DFT results

Calculations on the reaction Mo(CO)6 → MoC6O6(NH2)* (in which the surface's Si-N bond parts, with what it took from the surface in brackets) at a full inhibitor layer of trichloro(propyl)silane (bound by Si(nPr)Cl3 + H* → SiC3H7Cl2* + HCl; 2.6 per nm²), less one molecule per cell, on a-Si3N4 with 4.3 NH2/nm² and 4.3 NH/nm² (1.16 nm² supercell) with ωB97M-V//r2SCAN+rVV10 (remark: not checked against measurements; from a constrained structure, not a true saddle; its edge-sharing tetrahedra may be unusually reactive; one patch of a glass that a learned potential made; the slab has a lower form) yield an ETS − E(separated reactants) of 1.65 eV, a surface reaction barrier starting from the adsorbed state of 2.23 eV and a ΔE‡ shift of the TS level by the inhibitor (inhibited − uninhibited, best site on each) of 0.49 eV.
Calculations on the reaction MoO2Cl2 → MoO2Cl* + Cl* at a full inhibitor layer of N,N-dimethylaniline (bound by PhNMe2 → C8H10N* + ½ H2; 2.0 per nm²) on bare Mo(110) surface (1.54 nm² supercell) with r2SCAN+rVV10 (remark: not checked against measurements; a higher saddle may lie on the way; from a constrained structure, not a true saddle) yield an ETS − E(separated reactants) of -1.99 eV and a surface reaction barrier starting from the adsorbed state of 1.22 eV.
With RPBE//r2SCAN+rVV10, we obtain for the reaction WCl5 → WCl4* + Cl* on bare Co(0001) (0.84 nm² cell) (remark: r2SCAN+rVV10 missed its lab check on barriers) an ETS − E(separated reactants) of -1.46 eV.
With r2SCAN+rVV10, we obtain for the reaction Si-H + HF → Si-F + H2 of one molecule with one Si-H bond in amorphous SiC:H with a hydrogen content of 42 at.% (simulation cell Si40C44H60) (lowest obtained in a survey of bonds of the same type) (remark: barely checked against measurements; the glass is a bond-switching model; probably about 0.2 eV too low, to judge by coupled cluster on molecules) a relative TS energy ΔETS (w.r.t. the gas-phase reactant and guest-free glass) of 0.76 eV.
With HSE06-D3(BJ)//r2SCAN+rVV10, we obtain for the reaction [CH3O3S]* + HfCl4 → Cl* + [CH3O3S]HfCl3* at a full inhibitor layer of methanesulfonic acid (bound by MeSO3H + OH* → CH3SO3* + H2O; 4.2 per nm²), less one molecule per cell, on amorphous HfO2 with 6.7 OH/nm² (1.19 nm² supercell) (remark: not checked against measurements; one patch of a glass that a learned potential made; other bonds change too; the reference layer relaxed to a lower form) an ETS − E(separated reactants) of -0.58 eV, a surface reaction barrier starting from the adsorbed state of 0.75 eV and an energy of the adsorbed products relative to the separated reactants of -0.95 eV.
Calculations on the reaction [C4H9S]* + Mo(MeCp)(CO)2(NO) → [C4H9S]Mo(MeCp)(CO)(NO)* + CO (Mo(MeCp)(CO)2(NO) = dicarbonyl(methylcyclopentadienyl)(nitrosyl)molybdenum) at a full inhibitor layer of butanethiol (bound by BuSH → C4H9S* + ½ H2; 5.6 per nm²) on bare TiN(100) (1.78 nm² cell) with r2SCAN+rVV10 (remark: not checked against measurements; from a constrained structure, not a true saddle; the reference layer relaxed to a lower form) yield an ETS − E(separated reactants) of 3.80 eV.
With r2SCAN on r2SCAN+rVV10 geometries, we obtain for the reaction Si-CH3 + NH3 → Si-NH2 + CH4 of one molecule with one Si-CH3 bond in Si22C22O33H66 model of organosilicate glass (SiCOH) with a methyl-to-silicon ratio of 1 (a single typical 1.85 Å bond between the attacked Si (bound to 3 O, 1 C) and the leaving C (bound to 3 H, 1 Si, angles to the bond 110°, 111°, 112°)) (remark: barely checked against measurements; the glass is a bond-switching model; probably about 0.2 eV too low, to judge by coupled cluster on molecules) a relative TS energy ΔETS (w.r.t. the gas-phase reactant and guest-free glass) of 2.49 eV and a transition-state energy above the molecule's lowest state beside the bond of 2.18 eV.
With rev-vdW-DF2//r2SCAN+rVV10, we obtain for the reaction Ru(EtCp)2 → C14H17Ru* + H* (by C-H scission; Ru(EtCp)2 = bis(ethylcyclopentadienyl)ruthenium) at a full inhibitor layer of butylphosphonic acid (bound by BuPO3H2 → PC4H10O3* + ½ H2; 5.7 per nm²), less one molecule per cell, on bare Ru(0001) surface (1.57 nm² supercell) (remark: not checked against measurements; the reference layer relaxed to a lower form) an ETS − E(separated reactants) of 1.68 eV, a surface reaction barrier starting from the adsorbed state of 2.35 eV, a ΔE‡ shift of the TS level by the inhibitor (inhibited − uninhibited, best site on each) of 3.51 eV and an energy of the adsorbed products relative to the separated reactants of 1.61 eV.